Simulation summary

Within LDA, neutral V_Ni in CaNi4Al8 (C2/m) (26-atom cell, μi = μi(pure element)) (remark: doubtful: it includes the strain energy of another functional's geometry) is found to have a defect formation energy of 2.29 eV.
Within PET-OMat-S (machine-learned potential), a neutral Si vacancy (site 8 of 10) in GeSi13C2 (Cm) (32-atom cell, from the pure elements) is found to have a defect formation energy of 1.80 eV.
Within PBEsol, Na3Li2SbO5 (Cm) is found to have an enthalpy of formation of -1.71 eV per atom.
The (100) facet of CaRhCoP2 (I-4m2) (slab thickness = 3.9 Å) was studied in HSE06, where its average DOS within approximately ±0.2 eV of the Fermi level equals 0.295 states/eV per atom, its near-EF spin polarization equals 0.64 % and its maximum spin magnetic moment on a single atom equals 1.357 Bohr magnetons.
A freestanding sheet of Pb2SBr2 (Cmcm) (2 ML) was studied in r²SCAN+rVV10, where its cleavage energy Ecl equals 0.49 J/m2.
Within r2SCAN, F substituting for B in V3B2 (P4/mbm) (1 in 12) is found to have an a-axis lattice constant of 5.728 Å, a length of lattice vector c of 3.026 Å, a ⟨dNN⟩ at the dopant site of 1.988 Å and a ΔV/V (per-atom volumes) of 1.629 %.
Within LDA, the (010) surface of RbKPt2O4 (Amm2) (11.8 Å film) is found to have an average DOS within approximately ±0.2 eV of the Fermi level of 0.540 states/eV per atom.
Cr7Co (Im-3m) (well-separated dopants) was studied in PBEsol (remark: doubtful), where its average DOS within approximately ±0.4 eV of the Fermi level equals 0.760 states/eV per atom, its near-EF spin polarization equals 18.91 %, its total spin magnetic moment of the cell equals 5.426 Bohr magnetons and its maximum spin magnetic moment on a single atom equals 1.118 Bohr magnetons.
Within HSE06, the (110) facet of Cs3Au2Br (P4/mmm) (slab thickness = 8.9 Å) is found to have an average distance from each atom to its closest neighbor of 3.734 Å, a film thickness (nucleus to nucleus) of 6.138 Å and a shortest interatomic contact of 3.709 Å.
The (100) facet of FeCo3Pd3 (Imm2) (slab thickness = 5.3 Å) was studied in PET-OMat-S (machine-learned potential), where its E_surf equals 1.87 J/m2.
The (110) facet of ordered TaW0.5Mo0.5 (P4/mmm) (slab thickness = 4.5 Å) was studied in BEEF-vdW (remark: doubtful: it includes the strain energy of another functional's geometry), where its E_surf equals 2.95 J/m2.
The (100) facet of RuCo4Ni2 (I4mm) (slab thickness = 6.3 Å) was studied in BEEF-vdW (remark: doubtful: it includes the strain energy of another functional's geometry), where its E_surf equals 2.34 J/m2.